crystal & system & method & remark & result \\
\hline
lone Ni adatom on stepped Hf(0001) at the B step (triangular microfacet) & - & PBEsol & - & dNN(Hf) at the step foot 2.38 Å; magnitude of the Hirshfeld spin moment at the step's foot 0.00 μB \\
m-zirconia & complex of Zr-site Ta and O-site N (TaZr–NO), charge -1, spin 1/2, on the O site with 4 Zr at a mean 2.21 Å, about C1 symmetry, nucleus: Ta with 6 O at 2.06 to 2.26 Å and 1 N at 2.11 Å, part of the defect and with the most spin & PBEsol on HSE06 geometries & transition-metal guests' couplings missed their lab check; much of the isotropic part may be the PAW potential's error; the PAW potential made test molecules' isotropic parts too large; the orbital term is left out, and may be large; the isotropic part lacks core polarization & ¹⁸¹Ta isotropic hyperfine constant a -178 MHz \\